Calculated properties

ScInGaN3 (space group P3m1, No. 156), point defect Ge_Ga, 1 out of 4 by DFT-r2SCAN (remark: doubtful: it includes the strain energy of another functional's geometry) -> substitutional energy 1.7 eV
ordered Mg0.5Zn0.5Se (space group R3m, No. 160), point defect Ag_Zn, 1 out of 7 by DFT-PBEsol (remark: doubtful: it includes the strain energy of another functional's geometry) -> substitutional energy 2.0 eV
Ti6BSn2 (space group P-62m, No. 189), point defect Al_Sn, 1 out of 6 by SevenNet-l3i5 (machine-learned potential) -> substitutional energy 0.2 eV
alpha-CaAlF5, point defect Pb_Al, 1 out of 4 by SCAN (remark: doubtful: it includes the strain energy of another functional's geometry) -> substitutional energy 8.1 eV
KAlF4 (space group I-4m2, No. 119), point defect Sr_K, 1 out of 8 by PBE+D3(BJ) (remark: doubtful: it includes the strain energy of another functional's geometry) -> substitutional energy 1.1 eV
In2GaAlAs4 (space group R3m, No. 160), point defect Si_Ga, 1 out of 4 by DFT-PBEsol -> substitutional energy 1.1 eV
LuF3 (space group P-3m1), Ca substituting for Lu, under +1.2% of biaxial strain in the (0001) plane, 1 in 9 by DFT-PBE (remark: doubtful) -> substitutional energy 5.6 eV
ordered Sn0.25Ge0.75 (space group R3m, No. 160), point defect In_Ge (next to 1 Ge and 3 Sn), 1 out of 21 by DFT-PBE -> substitutional energy 0.7 eV
lautite (CuAsS), point defect Si_As, 1 out of 8 by DFT-r2SCAN -> substitutional energy -0.2 eV
YRh3B (space group R-3m, No. 166), point defect Zr_Y, 1 out of 7 by LAK (remark: doubtful: it includes the strain energy of another functional's geometry) -> substitutional energy 0.0 eV
Ga5AlPAs5 (space group Pm, No. 6), point defect Ge_Ga (site 1 of 5), 1 out of 10 by DFT-PBE (remark: doubtful) -> substitutional energy 1.2 eV
RuO2 (space group P42/mnm), Cl substituting for O, 1 in 16 by DFT-PBE (remark: doubtful: it includes the strain energy of another functional's geometry) -> substitutional energy 2.4 eV
rhombohedral BaTiO3 (space group R3m, No. 160), point defect Fe_Ti, 1 out of 7 by DFT-PBE (remark: doubtful) -> substitutional energy 6.6 eV
Ta2Nb2C3 (space group R3m, No. 160), point defect Hf_Ta (3-fold site), 1 out of 8 by DFT-PBEsol -> substitutional energy -0.3 eV
Pd6Ge2Si (space group P3, No. 143), point defect Al_Ge (9-fold site), 1 out of 6 by PET-MAD-S 1.6 (machine-learned potential) -> substitutional energy -0.8 eV
InGaAsSb (space group Pmm2, No. 25), point defect Si_Ga, 1 out of 8 by DFT-r2SCAN -> substitutional energy 1.3 eV
In3Ga3Se2Te4 (space group Cm, No. 8), point defect Br_Te (site 2 of 4), 1 out of 12 by r²SCAN+rVV10 (remark: doubtful: it includes the strain energy of another functional's geometry) -> substitutional energy 0.2 eV
BaFe2PAs (space group I4mm, No. 107), point defect Cs_Ba, 1 out of 5 by DFT-r2SCAN -> substitutional energy 1.9 eV
Cd4Mg2S3Se3 (space group P-3m1, No. 164), point defect I_S (next to 6 Mg), 1 out of 9 by revTPSS (remark: doubtful: it includes the strain energy of another functional's geometry) -> substitutional energy 1.0 eV
NbWSe2Te2 (space group P-6m2, No. 187), point defect P_Se, 1 out of 8 by rev-vdW-DF2 (remark: doubtful: it includes the strain energy of another functional's geometry) -> substitutional energy 0.9 eV
ordered Ge0.125Si0.875 (space group Amm2, No. 38), point defect Ga_Ge, 1 out of 4 by DFT (LDA) (remark: doubtful: it includes the strain energy of another functional's geometry) -> substitutional energy 0.6 eV
Li4TiO4 (space group Cmcm, No. 63), point defect Sb_Ti, 1 out of 4 by DFT-PBE (remark: doubtful) -> substitutional energy 6.3 eV
HfSiC2 (space group P3m1, No. 156), point defect P_C (next to 1 Hf and 3 Si), 1 out of 18 by MACE-MPA-0 (machine-learned potential) (remark: doubtful: it relaxed to a cell whose proportions differ from the given one's by over 8%) -> substitutional energy -1.1 eV
Ti7Nb3Si6 (space group P-62m, No. 189), point defect Hf_Ti (15-fold site), 1 out of 14 by DFT-r2SCAN -> substitutional energy -0.2 eV